* amorphous 1:3:2 indium-gallium-zinc oxide, Ga atom (bonded to 4 O; 3.82 Å from the defect) at an O vacancy (charge +2; the missing O was bonded to 1 In, 1 Ga and 1 Zn; nearest metals In at 2.2 Å, Ga at 2.5 Å, Zn at 2.7 Å, Zn at 3.0 Å and Ga at 3.8 Å): HSE06 on r²SCAN geometries (remark: such values missed their lab check; a learned potential made the glass; includes a lasting rearrangement of the glass) ⁷¹Ga quadrupolar coupling constant C_Q 23.4 MHz
* Y-doped polar orthorhombic ZrO2 (Pca2₁) with Y on 6.25% of cation sites and charge-compensating vacancies on 1.56% of O sites, (001)-oriented film at +1% epitaxial strain, biaxial, one Zr30Y2O63 special quasirandom structure, uniform switching through the Pbcm phase, oxygen ions passing through the cation planes: DFT (r2SCAN) (remark: the same calculation in r2SCAN+rVV10 missed its lab check; real films switch at far lower fields) theoretical intrinsic coercivity from the steepest slope of the polarization-reversal path, forward 15.7 MV/cm, intrinsic coercive field from max. dE/dP along the path, backward switching 15.3 MV/cm
* Si0.5Ge0.5(100)-(2×1):H (1 H per dimer atom), inhibitor layer of aniline (bound by aniline → C6H6N* + H*, opening a bond of the surface), A = 1.22 nm² per cell: rev-vdW-DF2//r²SCAN+rVV10 (remark: r2SCAN+rVV10 missed its lab check on layers' densities and losses; this layer may not form) saturation coverage, until sites run out or further molecules gain over 0.5 eV less than the first 3.3 molecules per nm²
* non-crystalline SiO2 carrying 4.1 OH per nm² of surface, surface O atom (bonded to Si, and to B of the adsorbate; 0.5 Å below the adsorbate-free surface's top heavy atom; one of 3 alike) beside the adsorbed product of the step O-H* + (O)2BCl* → (O)3B* + HCl (earlier: BCl3 binds at O-H and loses Cl as HCl, then the grafted group loses Cl as HCl to another O-H), adsorbed at a surface density of 0.69 × 10¹⁴ per cm²: HSE06 ΔSCF on r²SCAN+rVV10 geometries (remark: its lab check passed, but had no case like this; one small patch, and a learned potential made the glass; the surface is metastable, as it has a lower form; the product may have lower forms) O 1s core-level binding energy (CLBE, from the surface's pre-adsorption vacuum level, aligned to one measured peak) 538.25 eV, O 1s CLS relative to the substrate component 0.08 eV
* bare RuAl(110) surface, C atom (bonded to 2 H and 2 C) of intact adsorbed CpH, adsorbed at a surface density of 1.00 × 10¹⁴ per cm²: PBEsol ΔSCF on r²SCAN+rVV10 geometries (remark: its lab check passed, but had no case like this) C 1s core-level binding energy (CLBE, Fermi-level reference, aligned to one measured peak) 284.41 eV
* bixbyite In2O3, Co(In) center, charge 0, spin 2, on the In site with 6 O at a mean 2.18 Å, about S6 symmetry, nucleus: In with 6 O at 2.17 to 2.19 Å, 5.07 Å from the atom with the most spin, mean of 6 alike: hybrid DFT (HSE06) (remark: the isotropic part lacks core polarization) smallest-magnitude principal value of the ¹¹⁵In hyperfine tensor -0.67 MHz, A(¹¹⁵In) principal value (second largest in magnitude) -0.97 MHz, principal ¹¹⁵In hyperfine coupling constant of largest magnitude -1.02 MHz
* monoclinic (P21/c) HfO2, clamped to the polar phase's (111) plane at -2% biaxial strain, in its own lowest orientation: DFT (r2SCAN) (remark: not checked against measurements; the monoclinic phase is strongly distorted) shortest lattice parameter of the pseudocubic cell 5.031 Å, intermediate axis length of the pseudocubic unit cell 5.152 Å, maximum pseudocubic lattice parameter 5.361 Å
* gaseous tetrakis(dimethylamido)hafnium (Hf(NMe2)4), Hf atom (bonded to 4 N), free gas-phase molecule: PBEsol ΔSCF on r²SCAN+rVV10 geometries (remark: its lab check passed, but lacked some of these elements; less sure for a transition metal in a compound) shift in Hf 4f7/2 core ionisation energy relative to hafnium attached to 4 Cl in HfCl4 gas -3.97 eV